Relaxed structures from a DFT study of B on Si's site at the C core of the basal 90° Shockley partial in SiC (P63mc)

They can include metastable forms and reference structures, such as a clean host or a free molecule. Learned potentials proposed many of the starting structures, and made any amorphous part.

The defect in the dipole's cell (BC448Si447, charge +1), relaxed in r2SCAN:
896
Lattice="19.5304 -20.1947 -1.4829 17.7455 20.1947 1.5496 0 0 12.3107" pbc="T T T"
C 7.041 -2.98 -0.104
Si 5.355 -2.255 -0.113
C 19.102 -17.97 -0.034
Si 20.903 -17.345 -0.036
C 20.983 -15.452 -0.011
C 15.689 -15.423 -0.013
Si 17.464 -14.799 -0.008
Si 22.777 -14.828 -0.005
C 17.498 -12.907 0.013
C 22.814 -12.922 0.022
Si 15.736 -12.271 0.015
Si 21.041 -12.286 0.02
Si 26.389 -12.318 0.045
C 10.428 -10.413 0.025
C 15.734 -10.394 0.034
C 21.051 -10.391 0.04
Si 13.961 -9.772 0.033
Si 19.271 -9.759 0.041
Si 24.618 -9.751 0.049
C 8.648 -7.948 0.005
C 13.937 -7.894 0.05
Si 10.418 -7.346 0.034
C 31.813 -5.318 0.028
Si 6.947 -4.85 -0.039
Si 28.179 -4.585 0.037
C 33.736 -2.812 -0.006
C 28.171 -2.604 0.004
Si 31.97 -2.156 -0.018
C 26.399 -10.399 0.051
C 19.248 -7.862 0.061
C 24.615 -7.832 0.064
C 29.973 -7.828 0.052
Si 15.691 -7.254 0.06
Si 21.02 -7.231 0.066
Si 26.398 -7.183 0.065
C 10.409 -5.499 0.056
C 15.638 -5.371 0.084
C 20.967 -5.338 0.087
C 26.383 -5.258 0.079
Si 12.136 -4.812 0.084
Si 17.385 -4.726 0.089
Si 22.735 -4.696 0.093
C 12.083 -2.931 0.136
C 17.266 -2.834 0.111
C 22.623 -2.799 0.119
Si 10.319 -2.411 0.115
Si 15.462 -2.221 0.117
Si 20.791 -2.189 0.115
Si 26.228 -2.083 0.13
C 15.25 -0.334 0.15
C 20.587 -0.304 0.131
Si 18.77 0.323 0.125
Si 13.419 0.277 0.195
Si 24.051 0.372 0.193
C 25.848 -0.224 0.298
C 9.894 -0.578 0.453
C 8.322 -0.564 1.088
C 29.624 -0.198 1.315
C 4.45 -2.874 1.441
Si 7.899 -2.395 1.434
Si 2.723 -2.214 1.447
C 2.933 -0.319 1.411
Si 4.763 0.292 1.361
Si 31.417 0.388 1.435
C 4.938 2.182 1.427
Si 6.779 2.764 1.433
Si 18.247 -17.331 1.507
C 23.657 -15.473 1.53
C 18.327 -15.441 1.527
Si 14.834 -14.772 1.529
Si 20.111 -14.811 1.532
Si 7.768 -7.347 1.537
C 7.781 -5.493 1.52
C 30.999 -2.761 1.532
Si 34.672 -2.187 1.527
Si 29.21 -2.058 1.505
C 34.879 -0.292 1.492
Si 36.686 0.334 1.501
C 31.588 2.275 1.503
Si 33.364 2.885 1.515
Si 28.167 3.028 1.532
C 6.82 4.673 1.492
C 28.179 4.871 1.543
Si 29.949 5.457 1.542
Si 10.43 10.433 1.544
C 15.801 12.309 1.53
C 21.102 12.285 1.533
Si 17.587 12.931 1.527
Si 22.876 12.89 1.534
Si 12.243 12.97 1.528
C 17.646 14.825 1.505
C 22.915 14.766 1.509
Si 14.101 15.482 1.503
Si 19.439 15.452 1.5
C 19.559 17.35 1.468
Si 17.814 17.995 1.47
C 14.856 -12.892 1.55
C 20.15 -12.913 1.555
C 25.488 -12.947 1.576
Si 13.092 -12.265 1.552
Si 18.382 -12.28 1.556
Si 23.712 -12.297 1.566
C 13.087 -10.401 1.568
C 18.386 -10.393 1.576
C 23.724 -10.39 1.583
Si 11.312 -9.799 1.566
Si 16.611 -9.761 1.577
Si 21.941 -9.756 1.583
Si 27.291 -9.752 1.594
C 11.299 -7.939 1.576
C 16.585 -7.872 1.597
C 21.926 -7.851 1.602
C 27.296 -7.821 1.6
Si 13.05 -7.292 1.592
Si 18.348 -7.241 1.603
Si 23.704 -7.213 1.606
Si 29.08 -7.177 1.589
C 13.016 -5.421 1.621
C 18.291 -5.353 1.625
C 23.664 -5.311 1.626
C 29.093 -5.239 1.577
Si 9.545 -4.915 1.598
Si 14.747 -4.75 1.63
Si 20.049 -4.714 1.63
Si 25.443 -4.651 1.629
Si 30.925 -4.665 1.564
C 10.51 2.083 1.647
C 15.938 2.2 1.649
C 21.25 2.229 1.644
C 26.433 2.389 1.637
Si 12.304 2.767 1.647
Si 17.7 2.836 1.639
Si 22.984 2.88 1.643
C 12.237 4.67 1.604
C 17.616 4.725 1.61
C 22.922 4.762 1.609
Si 8.628 5.282 1.56
Si 14.02 5.329 1.603
Si 19.378 5.366 1.606
Si 24.662 5.437 1.595
C 8.636 7.216 1.554
C 13.992 7.238 1.579
C 19.34 7.258 1.582
C 24.644 7.303 1.577
C 29.954 7.323 1.56
Si 12.204 7.861 1.569
Si 17.558 7.879 1.578
Si 22.869 7.898 1.578
Si 28.18 7.928 1.564
C 12.207 9.776 1.55
C 17.551 9.771 1.557
C 22.857 9.768 1.562
Si 15.777 10.406 1.55
Si 21.09 10.399 1.555
Si 26.398 10.386 1.565
C 9.565 -3.085 1.653
C 14.647 -2.858 1.662
C 19.931 -2.82 1.651
C 25.351 -2.749 1.663
Si 12.861 -2.261 1.68
Si 18.117 -2.202 1.652
Si 23.484 -2.161 1.664
C 17.922 -0.316 1.666
C 23.221 -0.28 1.713
Si 16.102 0.307 1.68
Si 21.417 0.339 1.678
C 12.575 -0.378 1.764
Si 10.707 0.184 1.891
Si 26.623 0.546 1.878
Si 7.491 0.208 2.741
Si 28.833 0.55 2.812
C 5.622 -0.36 2.874
C 19.1 -17.97 3.044
Si 20.902 -17.345 3.042
Si 6.94 -4.851 3.045
C 7.02 -2.978 2.991
Si 5.341 -2.254 2.972
C 32.236 -0.265 2.985
Si 2.075 0.321 2.959
Si 34.037 0.351 3.026
C 7.685 2.104 2.963
C 2.24 2.212 2.981
C 29.01 2.394 3.045
Si 4.057 2.825 2.975
Si 30.77 2.949 3.047
Si 5.931 5.33 3.032
C 14.977 14.84 3.045
C 20.293 14.809 3.043
Si 22.078 15.423 3.039
Si 16.782 15.464 3.04
C 16.897 17.363 3.015
C 20.982 -15.452 3.067
C 15.688 -15.424 3.064
Si 17.463 -14.799 3.069
Si 22.777 -14.828 3.073
C 17.498 -12.907 3.091
C 22.813 -12.922 3.099
Si 15.736 -12.272 3.092
Si 21.041 -12.286 3.098
Si 26.389 -12.318 3.123
C 10.428 -10.412 3.103
C 15.734 -10.394 3.112
C 21.05 -10.391 3.118
C 26.398 -10.399 3.129
Si 13.961 -9.773 3.112
Si 19.27 -9.759 3.119
Si 24.618 -9.751 3.126
C 8.647 -7.949 3.083
C 13.938 -7.897 3.131
C 19.247 -7.862 3.139
C 24.614 -7.832 3.142
C 29.973 -7.828 3.129
Si 10.419 -7.351 3.117
Si 15.692 -7.255 3.139
Si 21.019 -7.231 3.144
Si 26.398 -7.184 3.143
C 10.41 -5.503 3.142
C 31.813 -5.318 3.105
Si 28.177 -4.584 3.113
C 33.735 -2.812 3.071
C 28.167 -2.604 3.079
Si 31.969 -2.155 3.057
C 34.205 2.239 3.051
Si 9.547 2.689 3.139
C 9.529 4.623 3.118
C 14.936 4.708 3.149
C 20.276 4.737 3.15
C 25.546 4.834 3.134
C 30.812 4.818 3.074
Si 11.321 5.293 3.133
Si 16.709 5.352 3.144
Si 22.029 5.385 3.143
Si 27.3 5.473 3.092
C 11.311 7.218 3.111
C 16.672 7.251 3.12
C 21.997 7.269 3.121
C 27.295 7.33 3.101
Si 9.531 7.86 3.094
Si 14.885 7.871 3.114
Si 20.219 7.885 3.118
Si 25.52 7.918 3.112
C 9.537 9.785 3.083
C 14.883 9.772 3.093
C 20.208 9.768 3.098
C 25.511 9.776 3.106
Si 13.106 10.413 3.087
Si 18.439 10.404 3.092
Si 23.738 10.389 3.098
C 13.127 12.327 3.07
C 18.459 12.3 3.069
C 23.74 12.261 3.079
Si 14.922 12.942 3.065
Si 20.237 12.919 3.067
C 15.641 -5.373 3.165
C 20.965 -5.338 3.165
C 26.382 -5.259 3.156
Si 12.137 -4.816 3.165
Si 17.387 -4.726 3.169
Si 22.733 -4.696 3.171
C 12.083 -2.933 3.214
C 17.273 -2.834 3.193
C 22.618 -2.8 3.199
Si 10.321 -2.409 3.236
Si 15.475 -2.219 3.204
Si 20.786 -2.189 3.195
Si 26.224 -2.083 3.204
C 15.255 -0.334 3.23
C 20.577 -0.304 3.212
Si 18.766 0.322 3.205
C 13.246 2.169 3.2
C 18.606 2.214 3.182
C 23.867 2.261 3.187
Si 15.019 2.816 3.184
Si 20.354 2.852 3.178
Si 25.566 2.977 3.168
Si 13.426 0.277 3.277
Si 24.041 0.371 3.263
C 25.837 -0.224 3.367
C 9.897 -0.575 3.533
C 8.316 -0.559 4.169
C 29.617 -0.2 4.384
Si 4.762 0.293 4.441
C 4.446 -2.874 4.526
Si 7.896 -2.392 4.523
Si 2.72 -2.214 4.528
C 2.932 -0.318 4.489
Si 31.409 0.389 4.504
C 4.938 2.183 4.505
Si 6.779 2.767 4.513
C 19.561 17.35 4.545
Si 17.815 17.995 4.548
C 18.004 19.891 4.524
Si 18.245 -17.331 4.585
C 23.656 -15.472 4.608
C 18.326 -15.441 4.605
Si 14.834 -14.772 4.606
Si 20.11 -14.811 4.609
C 14.855 -12.892 4.628
C 20.149 -12.913 4.633
Si 13.091 -12.266 4.63
Si 18.382 -12.281 4.634
Si 23.712 -12.297 4.644
C 13.086 -10.402 4.647
Si 11.311 -9.799 4.645
Si 7.768 -7.346 4.617
C 7.78 -5.492 4.6
Si 30.924 -4.666 4.64
C 30.995 -2.762 4.608
Si 34.669 -2.187 4.604
Si 29.206 -2.061 4.577
C 34.869 -0.291 4.574
Si 36.682 0.334 4.581
C 31.586 2.275 4.578
Si 33.362 2.886 4.59
Si 28.166 3.029 4.599
C 6.82 4.675 4.57
C 28.179 4.871 4.619
Si 8.628 5.282 4.639
Si 29.949 5.458 4.616
C 8.636 7.216 4.633
C 29.954 7.323 4.637
Si 12.204 7.861 4.647
Si 28.18 7.928 4.641
C 12.207 9.776 4.628
C 17.551 9.771 4.634
C 22.857 9.768 4.64
Si 10.43 10.433 4.621
Si 15.777 10.406 4.629
Si 21.09 10.399 4.633
Si 26.397 10.385 4.644
C 15.801 12.31 4.608
C 21.101 12.285 4.611
Si 17.587 12.931 4.605
Si 22.874 12.889 4.612
Si 12.243 12.97 4.606
C 17.647 14.825 4.583
C 22.911 14.765 4.588
Si 14.101 15.482 4.581
Si 19.44 15.452 4.577
C 25.487 -12.947 4.654
C 18.386 -10.393 4.654
C 23.724 -10.391 4.661
Si 16.611 -9.761 4.655
Si 21.941 -9.756 4.661
Si 27.291 -9.752 4.671
C 11.299 -7.939 4.658
C 16.585 -7.873 4.676
C 21.926 -7.851 4.679
C 27.295 -7.822 4.678
Si 13.05 -7.292 4.673
Si 18.348 -7.241 4.681
Si 23.704 -7.213 4.684
Si 29.079 -7.178 4.666
C 13.015 -5.421 4.701
C 18.291 -5.353 4.705
C 23.663 -5.312 4.703
C 29.092 -5.24 4.653
Si 9.543 -4.912 4.686
Si 14.747 -4.75 4.71
Si 20.049 -4.714 4.709
Si 25.442 -4.653 4.705
C 14.645 -2.858 4.743
C 19.93 -2.82 4.733
C 25.35 -2.749 4.74
Si 18.117 -2.202 4.736
Si 23.482 -2.162 4.741
C 17.921 -0.316 4.747
C 10.511 2.08 4.728
C 15.939 2.2 4.729
C 21.25 2.229 4.722
C 26.431 2.392 4.707
Si 12.304 2.765 4.727
Si 17.7 2.837 4.717
Si 22.983 2.881 4.717
C 12.237 4.669 4.682
C 17.616 4.725 4.689
C 22.922 4.762 4.687
Si 14.02 5.329 4.681
Si 19.378 5.366 4.684
Si 24.662 5.436 4.671
C 13.992 7.238 4.656
C 19.34 7.258 4.66
C 24.644 7.302 4.655
Si 17.558 7.879 4.656
Si 22.869 7.898 4.656
C 9.561 -3.084 4.76
Si 12.86 -2.261 4.766
C 12.578 -0.379 4.844
C 23.219 -0.281 4.789
Si 16.104 0.307 4.761
Si 21.413 0.339 4.755
Si 26.612 0.549 4.928
Si 10.71 0.179 4.976
Si 7.493 0.208 5.822
Si 28.819 0.556 5.862
C 5.623 -0.359 5.952
Si 2.077 0.321 6.037
C 7.684 2.104 6.042
C 19.1 -17.97 6.121
Si 20.902 -17.345 6.12
C 20.982 -15.452 6.144
C 15.686 -15.423 6.142
Si 17.463 -14.799 6.147
Si 6.943 -4.846 6.127
C 7.028 -2.973 6.082
C 33.729 -2.809 6.149
Si 5.346 -2.254 6.055
Si 31.959 -2.157 6.135
C 32.206 -0.264 6.07
Si 34.028 0.353 6.109
C 2.24 2.212 6.059
C 34.199 2.24 6.129
C 29.008 2.393 6.117
Si 4.057 2.825 6.053
Si 30.768 2.951 6.118
Si 5.931 5.33 6.111
C 13.127 12.328 6.148
C 18.459 12.3 6.147
Si 14.921 12.943 6.143
Si 20.237 12.919 6.146
C 14.976 14.841 6.123
C 20.293 14.809 6.122
Si 22.076 15.423 6.119
Si 16.781 15.465 6.118
C 16.895 17.364 6.092
Si 22.776 -14.828 6.151
C 17.497 -12.907 6.169
C 22.813 -12.922 6.177
Si 15.735 -12.272 6.17
Si 21.041 -12.286 6.176
Si 26.389 -12.318 6.2
C 10.428 -10.414 6.18
C 15.734 -10.394 6.19
C 21.051 -10.391 6.195
C 26.398 -10.399 6.206
Si 13.961 -9.772 6.191
Si 19.271 -9.759 6.197
Si 24.618 -9.751 6.204
C 8.648 -7.948 6.161
C 13.937 -7.895 6.211
C 19.248 -7.863 6.216
C 24.614 -7.833 6.219
C 29.973 -7.828 6.206
Si 10.418 -7.344 6.199
Si 15.692 -7.255 6.219
Si 21.019 -7.232 6.221
Si 26.397 -7.185 6.22
C 10.407 -5.496 6.228
C 15.638 -5.372 6.245
C 20.966 -5.339 6.243
C 26.381 -5.26 6.233
C 31.811 -5.316 6.183
Si 12.134 -4.812 6.246
Si 17.385 -4.726 6.249
Si 22.735 -4.696 6.249
Si 28.176 -4.59 6.189
C 28.164 -2.611 6.154
Si 9.548 2.681 6.222
Si 25.568 2.978 6.237
C 9.529 4.62 6.197
C 14.936 4.708 6.226
C 20.277 4.738 6.228
C 25.548 4.832 6.213
C 30.811 4.818 6.15
Si 11.32 5.291 6.212
Si 16.709 5.352 6.222
Si 22.029 5.385 6.221
Si 27.302 5.471 6.168
C 11.311 7.217 6.188
C 16.672 7.251 6.198
C 21.997 7.269 6.199
C 27.296 7.328 6.179
Si 9.531 7.861 6.172
Si 14.884 7.87 6.192
Si 20.219 7.885 6.196
Si 25.52 7.917 6.19
C 9.537 9.786 6.16
C 14.883 9.771 6.171
C 20.209 9.768 6.176
C 25.512 9.775 6.184
Si 13.105 10.414 6.165
Si 18.439 10.404 6.17
Si 23.738 10.389 6.176
C 23.74 12.261 6.156
C 12.076 -2.931 6.295
C 17.266 -2.834 6.275
C 22.622 -2.799 6.279
Si 15.462 -2.221 6.291
Si 20.789 -2.189 6.274
Si 26.226 -2.095 6.278
C 15.255 -0.335 6.31
C 20.582 -0.304 6.293
Si 18.769 0.323 6.285
Si 24.033 0.376 6.334
C 13.246 2.167 6.278
C 18.608 2.215 6.261
C 23.87 2.262 6.264
Si 15.018 2.816 6.263
Si 20.356 2.853 6.256
Si 10.314 -2.414 6.356
C 25.844 -0.226 6.431
Si 13.428 0.274 6.358
C 9.893 -0.576 6.617
C 8.319 -0.553 7.25
C 29.528 -0.196 7.475
Si 4.768 0.293 7.52
C 4.442 -2.874 7.602
Si 7.926 -2.389 7.617
Si 2.718 -2.214 7.605
C 2.935 -0.318 7.568
C 34.872 -0.291 7.647
Si 31.402 0.405 7.594
C 4.938 2.183 7.584
Si 6.779 2.766 7.591
C 6.82 4.675 7.648
C 19.557 17.35 7.624
Si 17.813 17.995 7.626
C 18.005 19.891 7.601
Si 18.246 -17.331 7.662
C 23.656 -15.472 7.685
C 18.326 -15.441 7.683
Si 14.834 -14.772 7.685
Si 20.11 -14.811 7.687
C 14.855 -12.893 7.706
C 20.149 -12.913 7.71
C 25.487 -12.947 7.732
Si 13.091 -12.266 7.708
Si 18.382 -12.281 7.711
Si 23.712 -12.297 7.722
C 13.087 -10.404 7.724
C 18.387 -10.393 7.731
C 23.724 -10.391 7.738
Si 11.313 -9.802 7.721
Si 16.612 -9.761 7.732
Si 21.941 -9.756 7.738
Si 27.291 -9.753 7.749
C 11.3 -7.945 7.732
Si 7.773 -7.34 7.694
Si 29.079 -7.18 7.744
C 7.788 -5.485 7.677
C 29.091 -5.241 7.731
Si 30.921 -4.665 7.718
C 30.986 -2.754 7.686
Si 34.668 -2.187 7.681
Si 29.187 -2.078 7.662
Si 36.684 0.334 7.656
C 31.575 2.281 7.659
Si 33.361 2.888 7.669
Si 28.173 3.023 7.674
C 28.179 4.864 7.698
Si 8.628 5.283 7.716
Si 29.949 5.456 7.694
C 8.636 7.217 7.71
C 13.992 7.237 7.734
C 19.34 7.258 7.738
C 24.645 7.301 7.733
C 29.953 7.321 7.715
Si 12.204 7.86 7.725
Si 17.558 7.879 7.734
Si 22.869 7.898 7.734
Si 28.18 7.927 7.719
C 12.207 9.776 7.706
C 17.551 9.771 7.712
C 22.858 9.768 7.718
Si 10.43 10.433 7.698
Si 15.777 10.406 7.706
Si 21.09 10.399 7.711
Si 26.398 10.386 7.722
C 15.801 12.31 7.685
C 21.102 12.285 7.689
Si 17.586 12.931 7.682
Si 22.875 12.891 7.69
Si 12.242 12.971 7.684
C 17.646 14.825 7.661
C 22.913 14.767 7.666
Si 14.099 15.483 7.658
Si 19.439 15.452 7.655
C 16.586 -7.873 7.753
C 21.927 -7.851 7.757
C 27.295 -7.822 7.756
Si 13.047 -7.286 7.753
Si 18.348 -7.242 7.759
Si 23.705 -7.214 7.761
C 13.008 -5.413 7.784
C 18.292 -5.354 7.782
C 23.665 -5.311 7.781
Si 9.552 -4.875 7.784
Si 14.739 -4.748 7.791
Si 20.049 -4.715 7.786
Si 25.445 -4.654 7.784
C 14.622 -2.859 7.83
C 19.931 -2.821 7.81
C 25.358 -2.747 7.821
Si 18.118 -2.202 7.812
Si 23.488 -2.164 7.821
C 17.922 -0.316 7.825
Si 16.105 0.308 7.839
Si 21.42 0.34 7.836
C 10.51 2.064 7.811
C 15.94 2.201 7.806
C 21.255 2.229 7.8
C 26.439 2.383 7.785
Si 12.3 2.758 7.805
Si 17.701 2.837 7.795
Si 22.987 2.883 7.796
C 12.236 4.666 7.76
C 17.616 4.726 7.766
C 22.924 4.762 7.764
Si 14.019 5.327 7.759
Si 19.378 5.366 7.762
Si 24.664 5.435 7.75
C 9.601 -3.044 7.933
Si 12.815 -2.266 7.869
C 12.58 -0.38 7.92
C 23.238 -0.279 7.872
Si 26.557 0.556 7.969
Si 10.719 0.137 8.072
Si 7.516 0.207 8.896
C 5.632 -0.36 9.033
Si 28.902 0.568 9.03
C 7.014 -2.981 9.144
Si 5.342 -2.251 9.127
C 32.218 -0.262 9.138
Si 2.077 0.322 9.114
C 7.686 2.105 9.121
C 2.24 2.213 9.137
Si 4.057 2.826 9.131
C 19.101 -17.97 9.198
Si 20.902 -17.345 9.197
C 20.982 -15.451 9.222
C 15.688 -15.423 9.22
Si 17.464 -14.798 9.225
Si 22.776 -14.828 9.228
C 17.498 -12.907 9.246
Si 15.736 -12.272 9.248
C 8.648 -7.952 9.237
Si 6.941 -4.849 9.199
C 33.731 -2.809 9.226
C 28.173 -2.619 9.24
Si 31.962 -2.156 9.213
Si 34.034 0.353 9.18
C 34.2 2.24 9.205
C 28.999 2.394 9.208
Si 30.774 2.954 9.209
C 30.808 4.818 9.231
Si 5.931 5.33 9.188
Si 27.303 5.472 9.248
Si 9.531 7.861 9.25
C 9.537 9.786 9.238
C 14.882 9.771 9.248
Si 13.105 10.413 9.242
Si 18.439 10.404 9.247
C 13.127 12.328 9.225
C 18.459 12.3 9.225
C 23.743 12.263 9.234
Si 14.921 12.943 9.221
Si 20.237 12.919 9.223
C 14.975 14.842 9.2
C 20.292 14.809 9.199
Si 22.075 15.424 9.196
Si 16.78 15.465 9.195
C 16.894 17.364 9.17
C 22.813 -12.922 9.255
Si 21.041 -12.286 9.253
Si 26.389 -12.318 9.278
C 10.428 -10.414 9.257
C 15.734 -10.394 9.267
C 21.051 -10.391 9.273
C 26.398 -10.399 9.284
Si 13.961 -9.773 9.267
Si 19.271 -9.759 9.274
Si 24.618 -9.751 9.282
C 13.938 -7.896 9.285
C 19.249 -7.863 9.294
C 24.615 -7.833 9.297
C 29.973 -7.828 9.284
Si 10.419 -7.355 9.27
Si 15.692 -7.255 9.295
Si 21.02 -7.232 9.299
Si 26.398 -7.186 9.298
C 10.411 -5.521 9.294
C 15.64 -5.374 9.32
C 20.967 -5.339 9.32
C 26.383 -5.261 9.312
C 31.811 -5.316 9.259
Si 12.105 -4.777 9.321
Si 17.385 -4.727 9.324
Si 22.735 -4.697 9.326
Si 28.18 -4.595 9.271
C 17.269 -2.834 9.348
C 18.609 2.215 9.338
C 23.876 2.264 9.342
Si 9.546 2.686 9.291
Si 15.019 2.816 9.339
Si 20.357 2.853 9.333
Si 25.575 2.976 9.337
C 9.528 4.623 9.273
C 14.936 4.708 9.304
C 20.278 4.738 9.305
C 25.551 4.83 9.289
Si 11.32 5.291 9.288
Si 16.709 5.353 9.3
Si 22.03 5.385 9.299
C 11.311 7.217 9.266
C 16.672 7.251 9.275
C 21.997 7.268 9.276
C 27.296 7.327 9.256
Si 14.884 7.87 9.27
Si 20.22 7.885 9.273
Si 25.521 7.917 9.267
C 20.209 9.768 9.253
C 25.512 9.774 9.261
Si 23.74 10.391 9.253
C 11.936 -2.893 9.376
C 22.623 -2.8 9.355
B 10.311 -2.406 9.395
Si 15.465 -2.22 9.359
Si 20.79 -2.19 9.35
Si 26.249 -2.101 9.36
C 15.255 -0.333 9.386
C 20.584 -0.304 9.369
Si 13.425 0.275 9.433
Si 18.77 0.323 9.361
Si 24.059 0.386 9.416
C 13.247 2.168 9.355
C 25.934 -0.219 9.521
C 9.925 -0.709 9.687
C 8.345 -0.579 10.317
Si 7.939 -2.398 10.638
C 2.935 -0.319 10.644
C 29.617 -0.202 10.562
Si 4.767 0.293 10.595
Si 18.247 -17.331 10.741
C 7.79 -5.486 10.75
C 4.445 -2.875 10.678
Si 2.72 -2.214 10.683
Si 29.209 -2.072 10.742
C 34.874 -0.291 10.722
Si 36.685 0.334 10.733
Si 31.426 0.394 10.676
C 4.939 2.183 10.661
C 31.584 2.278 10.737
Si 6.78 2.766 10.668
Si 33.365 2.887 10.749
C 6.82 4.674 10.726
C 17.646 14.825 10.738
C 22.912 14.765 10.743
Si 14.099 15.483 10.736
Si 19.439 15.452 10.733
C 19.557 17.35 10.702
Si 17.813 17.995 10.703
C 18.006 19.891 10.677
C 23.656 -15.472 10.763
C 18.327 -15.441 10.76
Si 14.835 -14.771 10.764
Si 20.111 -14.811 10.765
C 14.856 -12.892 10.784
C 20.15 -12.913 10.788
C 25.488 -12.947 10.809
Si 13.092 -12.266 10.786
Si 18.382 -12.28 10.789
Si 23.712 -12.297 10.8
C 13.087 -10.403 10.802
C 18.387 -10.393 10.809
C 23.724 -10.391 10.816
Si 11.313 -9.801 10.8
Si 16.612 -9.761 10.81
Si 21.941 -9.756 10.816
Si 27.291 -9.752 10.827
C 11.3 -7.944 10.81
C 16.586 -7.873 10.83
C 21.927 -7.851 10.835
C 27.296 -7.822 10.834
Si 7.773 -7.341 10.769
Si 13.047 -7.286 10.822
Si 18.348 -7.241 10.836
Si 23.705 -7.213 10.839
Si 29.08 -7.179 10.823
C 13.008 -5.413 10.847
C 29.093 -5.241 10.811
Si 9.559 -4.886 10.814
Si 30.925 -4.667 10.798
C 9.623 -3.051 10.802
C 30.998 -2.761 10.766
Si 34.67 -2.187 10.759
Si 28.165 3.032 10.777
C 12.235 4.666 10.837
C 17.616 4.726 10.843
C 22.924 4.761 10.841
C 28.18 4.871 10.778
Si 8.628 5.283 10.793
Si 14.019 5.327 10.836
Si 19.378 5.366 10.839
Si 24.664 5.435 10.829
Si 29.949 5.458 10.777
C 8.636 7.216 10.788
C 13.991 7.237 10.812
C 19.34 7.258 10.815
C 24.645 7.301 10.809
C 29.954 7.322 10.794
Si 12.204 7.86 10.802
Si 17.558 7.879 10.811
Si 22.87 7.898 10.811
Si 28.18 7.927 10.797
C 12.207 9.776 10.783
C 17.551 9.771 10.79
C 22.858 9.768 10.795
Si 10.43 10.433 10.776
Si 15.777 10.406 10.784
Si 21.09 10.399 10.788
Si 26.397 10.384 10.798
C 15.801 12.31 10.763
C 21.102 12.284 10.766
Si 17.586 12.931 10.76
Si 22.875 12.89 10.767
Si 12.242 12.971 10.761
C 18.292 -5.354 10.858
C 23.666 -5.311 10.859
Si 14.739 -4.747 10.86
Si 20.049 -4.715 10.863
Si 25.445 -4.652 10.861
C 14.623 -2.857 10.886
C 19.932 -2.821 10.886
C 25.359 -2.745 10.893
Si 12.815 -2.263 10.888
Si 18.118 -2.202 10.887
Si 23.492 -2.164 10.895
C 17.922 -0.316 10.901
C 23.25 -0.281 10.94
Si 16.103 0.308 10.914
Si 21.426 0.341 10.906
C 10.503 2.067 10.871
C 15.94 2.202 10.883
C 21.255 2.229 10.876
C 26.435 2.39 10.877
Si 12.3 2.759 10.878
Si 17.7 2.837 10.872
Si 22.988 2.881 10.879
C 12.57 -0.376 10.995
Si 10.694 0.16 11.104
Si 26.639 0.554 11.135
Si 7.503 0.201 11.963
C 5.629 -0.362 12.107
Si 28.843 0.556 12.072
C 32.237 -0.265 12.22
Si 2.076 0.321 12.191
C 7.686 2.099 12.195
C 2.24 2.212 12.214
Si 4.057 2.826 12.208
C 16.895 17.364 12.247
Si 34.041 0.351 12.26
C 34.205 2.24 12.284
C 29.014 2.399 12.284
Si 30.772 2.952 12.287
C 9.529 4.62 12.349
C 30.813 4.82 12.309
Si 5.931 5.33 12.266
Si 27.3 5.474 12.328
C 11.311 7.217 12.343
C 27.295 7.329 12.334
Si 9.531 7.861 12.327
Si 14.884 7.87 12.347
Si 25.52 7.917 12.346
C 9.537 9.786 12.316
C 14.883 9.771 12.326
C 20.209 9.768 12.331
C 25.512 9.774 12.339
Si 13.105 10.414 12.319
Si 18.439 10.404 12.325
Si 23.74 10.391 12.331
C 13.127 12.328 12.302
C 18.459 12.3 12.302
C 23.743 12.263 12.311
Si 14.921 12.943 12.298
Si 20.237 12.919 12.3
C 14.976 14.841 12.278
C 20.293 14.809 12.277
Si 22.076 15.423 12.272
Si 16.781 15.464 12.273
C 13.244 2.169 12.432
C 18.608 2.215 12.414
C 23.869 2.26 12.422
Si 9.546 2.683 12.366
Si 15.017 2.816 12.416
Si 20.357 2.852 12.411
Si 25.567 2.977 12.412
C 14.936 4.708 12.381
C 20.277 4.737 12.382
C 25.547 4.834 12.369
Si 11.32 5.292 12.365
Si 16.709 5.352 12.377
Si 22.03 5.385 12.377
C 16.672 7.251 12.353
C 21.997 7.268 12.353
Si 20.22 7.885 12.351
C 18.006 19.891 13.754
